Calculated properties

Calculations on N occupying the oxygen site in underdense a-InGaZnO₄ (ρ = 4.75 g cm⁻³) (charge -1, as a nitride ion, with N bonded to Ga at 1.87 Å, Ga at 1.90 Å, Zn at 2.13 Å, In at 2.20 Å) with DFT-r2SCAN (remark: a learned potential made the glass) yield a highest local vibrational mode frequency of the defect (harmonic, frozen host) of 730 1/cm and a Bader charge q_Bader of that N of -1.60 e.
Calculations on N_O in amorphous In-Ga oxide (In:Ga = 1:5) (charge -1, as a nitride ion, with N bonded to Ga at 1.85 Å, Ga at 1.88 Å, Ga at 1.94 Å, Ga at 2.10 Å) with DFT-r2SCAN (remark: a learned potential made the glass) yield a highest local vibrational mode frequency of the defect (harmonic, frozen host) of 825 1/cm and a Bader charge q_Bader of that N of -1.65 e.
With DFT-r2SCAN, we obtain for Cl_O in amorphous Ga-Zn oxide (Ga:Zn = 5:1) (charge +1, as a chloride ion, with Cl bonded to Ga at 2.34 Å, Ga at 2.36 Å, Ga at 2.50 Å) (remark: a learned potential made the glass) a highest local vibrational mode frequency of the defect (harmonic, frozen host) of 332 1/cm and a Bader charge q_Bader of that Cl of -0.65 e.
With DFT-r2SCAN, we obtain for Cl on O's site in amorphous In-Ga-Zn oxide (In:Ga:Zn = 1:2:1) (charge +1, as a chloride ion, with Cl bonded to Zn at 2.40 Å, In at 2.52 Å, In at 2.53 Å, Ga at 2.63 Å) (remark: a learned potential made the glass) a highest local vibrational mode frequency of the defect (harmonic, frozen host) of 313 1/cm and a Bader charge q_Bader of that Cl of -0.67 e.
Calculations on interstitial F in amorphous In-Ga oxide (In:Ga = 1:1) (charge -1, as a fluoride ion, with F bonded to In at 2.26 Å, In at 2.30 Å) with DFT-r2SCAN (remark: a learned potential made the glass) yield a highest local vibrational mode frequency of the defect (harmonic, frozen host) of 304 1/cm and a Bader charge q_Bader of that F of -0.82 e.